Simulation summary

1. (10-14) surface of NiCl2, top Ni atom (originally bonded to 5 Cl) carrying 2 CF3COO (the surface has 2 Cl fewer), 1.44 nm² cell: r²SCAN+rVV10 Bader charge of the Ni atom 1.23 e, total Bader charge of the ligands -1.39 e, outward displacement of the Ni atom 0.08 Å, length of the Ni atom's shortest bond to the surface 2.33 Å, number of the Ni atom's remaining bonds to the surface 3